Be3SiAs2Po2 [P-4m2] by r2SCAN+rVV10 => magnetic moment 0.00 μB/atom
Nb2AlGdO6 [No. 46] by DFT-r2SCAN => magnetic moment 0.00 μB/atom
Pt3B2 [R-3c] by DFT-r2SCAN => magnetic moment 0.00 μB/atom
V6Si2O13 [P-1] by r2SCAN+U (remark: the magnetic order is undecided) => magnetic moment 0.00 μB/atom
MgBa3Te2S3 [No. 44] by r2SCAN+rVV10 => magnetic moment 0.00 μB/atom
Mo4O9F3 [No. 146] by DFT-r2SCAN (remark: the magnetic order is undecided) => magnetic moment 0.04 μB/atom
Sn4PbZnNa2 [No. 1] by DFT-r2SCAN => magnetic moment 0.00 μB/atom
TiSc11O16 [No. 139] by DFT-r2SCAN (remark: the magnetic order is undecided) => magnetic moment 0.01 μB/atom
ordered Cd0.5Zn0.5S [No. 33] by HSE06+D3 => magnetic moment 0.00 μB/atom
Sc2Tc2C3 [C2/m] by DFT-r2SCAN => magnetic moment 0.00 μB/atom
IrInNa2S4 [No. 166] by r2SCANh => magnetic moment 0.00 μB/atom
ZnPCl [P63/mmc] by r2SCANh => magnetic moment 0.00 μB/atom
Ge4SiS6 [No. 9] by r2SCAN+rVV10 => magnetic moment 0.00 μB/atom
Mo3Pd4 [R-3] by DFT-r2SCAN => magnetic moment 0.00 μB/atom
AlSbB2O6 [No. 15] by rev-vdW-DF2 => magnetic moment 0.00 μB/atom
AgOs3B2 [No. 187] by r2SCAN+rVV10 => magnetic moment 0.00 μB/atom
Mo2VTi2 [No. 139] by DFT-r2SCAN (remark: the magnetic order is undecided) => magnetic moment 0.00 μB/atom
CaIn2Se2 [R-3m] by r2SCAN+rVV10 => magnetic moment 0.00 μB/atom
MoLa2O6 [No. 142] by DFT-r2SCAN => magnetic moment 0.00 μB/atom
Nb8NiPTe8 [No. 32] by r2SCAN+rVV10 => magnetic moment 0.00 μB/atom
Ag4CaSb2 [No. 166] by DFT-r2SCAN => magnetic moment 0.00 μB/atom
Al3Fe3Mn2 [No. 12] by DFT-r2SCAN => magnetic moment 1.57 μB/atom
SiB2 [No. 191] by DFT-r2SCAN => magnetic moment 0.00 μB/atom
CoCsO2 [No. 122] by r2SCAN+U => magnetic moment 0.00 μB/atom